Calculated properties

[r2SCAN+rVV10] Ba3Te2F2 in C2/m: hole mass (at 13° from [10−1]) = 0.45 m_e, hole mass (along b) = 1.1 m_e, hole mass (at 18° from [101]) = 1.7 m_e
[r2SCAN+U+rVV10] FeMnKCl6 in P312: hole mass (in the ab plane) = 7.3 m_e, hole mass (along c) = 17 m_e
[r2SCAN+U] MnCr2F8 in I-42m: hole mass (in the ab plane) = 5.7 m_e, hole mass (along c) = 32 m_e
[r2SCAN+rVV10] GaLaSe2 in Pmc2_1: hole mass (along c) = 0.21 m_e, hole mass (along a) = 0.79 m_e, hole mass (along b) = 0.89 m_e
[r²SCAN] PaAgLi2Se4 in P2/m: hole mass (at 14° from [10−1]) = 0.24 m_e, hole mass (at 12° from [101]) = 0.80 m_e, hole mass (along b) = 1.2 m_e
[r2SCAN+rVV10] TiAg2Fr2Se4 in C222: hole mass (along a) = 0.53 m_e, hole mass (along c) = 0.61 m_e
[r2SCAN+rVV10] C13H10Cl2O3S in P-1: hole mass (at 18° from a) = 8.9 m_e, hole mass (at 17° from [011]) = 24 m_e, hole mass (at 23° from b) = 46 m_e
[r2SCAN+rVV10] TlNa2CsI4 in P2/m: hole mass (at 9° from c) = 0.64 m_e, hole mass (along b) = 2.1 m_e, hole mass (at 9° from the normal to the bc plane) = 5.4 m_e
[r2SCAN+rVV10] CuTl2SbS4 in I-4: hole mass (in the ab plane) = 0.64 m_e, hole mass (along c) = 4.6 m_e
[r2SCAN+U+rVV10] FeH2C8O8F12 in P-1: hole mass (along a) = 31 m_e
[r2SCAN+rVV10] RbSH in P2_1/m: hole mass (along b) = 1.5 m_e, hole mass (at 2° from the normal to the bc plane) = 2.0 m_e, hole mass (at 2° from c) = 2.9 m_e
[r2SCAN+U] Ge2VO6 in C2/c: hole mass (along b) = 3.8 m_e, hole mass (at 23° from c) = 9.5 m_e, hole mass (at 23° from the normal to the bc plane) = 27 m_e